crystal & symmetry & theory & bulk modulus B_0 [GPa] \\
\hline
GaVSe4 & P1 & PET-OMat-S (machine-learned potential) & 47 \\
SrCa2As2 & P-3m1 & r²SCAN & 40 \\